With rev-vdW-DF2, we obtain for Mo2S3 [P2_1/m] a spin magnetic moment μ_S on the molybdenum atom of 0.00 μ_B. Calculations on Mo2N [I41/amd] with vdW-DF-cx yield a spin magnetic moment μ_S on the molybdenum atom of 0.00 μ_B.